* Al2Au2BaMg [P-3m1]: PET-MAD-S 1.6 (machine-learned potential) polycrystalline shear modulus in the Voigt-Reuss-Hill approximation 30.68 GPa, VRH Young's modulus 79.63 GPa, C11 132.3 GPa, C12 54.38 GPa, C13 31.11 GPa, C33 102.6 GPa
* Zr4NbV3W4 [P2/m]: PET-OMAD-S (machine-learned potential) polycrystalline shear modulus in the Voigt-Reuss-Hill approximation 41.00 GPa, VRH Young's modulus 113.4 GPa, ω_max(Γ) of the simulation cell 315.9 cm⁻¹, enthalpy of mixing ΔH_mix from the Imma end members ZrNbW and ZrVW 2.933 meV atom⁻¹, Hill-averaged Poisson ratio 0.383, polycrystalline longitudinal sound velocity 4.507 km s⁻¹
* ordered Hf0.5Zr0.5O2 [P21/m]: DFT (r2SCAN) polycrystalline shear modulus in the Voigt-Reuss-Hill approximation 80.38 GPa, VRH Young's modulus 208.7 GPa, Hill-averaged Poisson ratio 0.298, polycrystalline longitudinal sound velocity 5.935 km s⁻¹, polycrystalline transverse sound velocity 3.182 km s⁻¹
* Ni4Si4TiZr [Cmmm]: MACE-MPA-0 (machine-learned potential) polycrystalline shear modulus in the Voigt-Reuss-Hill approximation 83.76 GPa, VRH Young's modulus 215.9 GPa, ω_max(Γ) of the simulation cell 466.0 cm⁻¹, enthalpy of mixing ΔH_mix from the I4/mmm end members ZrNi2Si2 and TiNi2Si2 -2.632 meV atom⁻¹, Hill-averaged Poisson ratio 0.289, polycrystalline longitudinal sound velocity 6.851 km s⁻¹
* ordered Sn0.2Ge0.4Si0.4 [Cm]: PET-MAD-S 1.6 (machine-learned potential) polycrystalline shear modulus in the Voigt-Reuss-Hill approximation 39.85 GPa, VRH Young's modulus 99.72 GPa, Hill-averaged Poisson ratio 0.251, Vickers hardness predicted by an empirical model 6.017 GPa, polycrystalline longitudinal sound velocity 5.188 km s⁻¹, polycrystalline transverse sound velocity 2.991 km s⁻¹
* HLiO3Y2 [Immm]: MACE-MPA-0 (machine-learned potential) polycrystalline shear modulus in the Voigt-Reuss-Hill approximation 90.87 GPa, VRH Young's modulus 223.0 GPa, Hill-averaged Poisson ratio 0.227, polycrystalline longitudinal sound velocity 7.046 km s⁻¹, polycrystalline transverse sound velocity 4.187 km s⁻¹, Debye temperature from elastic constants 626.4 K
* Ge2PbSi2Sn3 [C2]: PET-OMAD-S (machine-learned potential) polycrystalline shear modulus in the Voigt-Reuss-Hill approximation 23.23 GPa, VRH Young's modulus 60.58 GPa, ω_max(Γ) of the simulation cell 346.6 cm⁻¹, enthalpy of mixing ΔH_mix from the I212121 end members Sn2GeSi and Pb2GeSi -0.182 meV atom⁻¹, Hill-averaged Poisson ratio 0.304, polycrystalline longitudinal sound velocity 3.818 km s⁻¹
* AlCaIn [I4/mmm]: PET-OMat-S (machine-learned potential) polycrystalline shear modulus in the Voigt-Reuss-Hill approximation 22.71 GPa, VRH Young's modulus 57.21 GPa, C11 61.89 GPa, C12 26.41 GPa, C13 26.37 GPa, C33 77.02 GPa